DFT results

crystal & symmetry & system & functional & density of states within about 0.2 eV of the Fermi level [states/eV per atom] \\
\hline
rhombohedral Ag2 Ba1 Ga2 Mg2(10-11) surface & R-3m & 3.9 Å thick layer & hybrid DFT (HSE06) & 0.446 \\
tetragonal Pd1 Ru1 Ti4(110) surface & P4/mmm & 8.6 Å thick layer & vdW-DF & 1.180 \\